Computed values

crystal & case & method & remark & mean cation Bader charge in cation plane 7 [e] & mean cation Bader charge in cation plane 8 [e] \\
\hline
(001)-oriented polar orthorhombic Hf$_{0.5}$Zr$_{0.5}$O$_2$ (space group Pca2_1) between short-circuited (110)-oriented molybdenum electrodes & 8 cation planes thick, ordered alloy, bcc Mo strained to fit the film, abrupt single-domain model, polarization counted from cubic fluorite, polarized from bottom to top, with one O vacancy between cation planes 5 and 6 from the bottom, on a site that is fourfold in the bulk, one per 79 Å², neutral cell, planes counted from the interface that the polarization points away from & r²SCAN+rVV10 & not checked against measurements & 2.66 & 2.27 \\